First-principles data

formula; case; functional; remark; thermodynamically stable charge state at E_F = E_VBM of monoclinic HfO2 [e]; equilibrium charge state q for E_F at the monoclinic HfO2 CBM [e]
near-interface V_O–F defect in the m-HfO2(001)/a-SiO2 stack; distance to interface 2 = 0.5 Å, in m-HfO2; r2SCAN; "one site in one model; shallow levels aren't counted; includes a wider rearrangement of the stack"; 1; -2